Computed values

| compound | case | theory | remark | energy required to fully detach neutral SiCl without re-optimisation of either fragment [eV] |
|---|---|---|---|---|
| Cl-terminated Si(111) (one Cl per surface Si atom) | recoil ejection of SiCl from the surface, kick 50° from the outward normal at a random open azimuth to the group SiCl as a whole, which has 3 Si-Si bonds to the surface and whose Si lies 2.06 Å below the highest atom, 1.15 nm² cell at 0 K | HSE06 on r2SCAN geometries | the same calculation in r2SCAN missed its lab check on differences between elements' cohesive energies | 6.22 |